crystal	symmetry	method	remark	top optical phonon [cm-1]
Ni1 Te1	R3m, No. 160	MACE-MPA-0 (machine-learned potential)	without LO-TO splitting	195
Mg5S2SeTe2	R3m	PET-OMat-S (machine-learned potential)	without LO-TO splitting	364
Hf1 Sn2 Te6	P-3m1, No. 164	rVV10	without LO-TO splitting	159
Hf1 Mg1 Zn1	P4/nmm, No. 129	PBEsol	without LO-TO splitting	260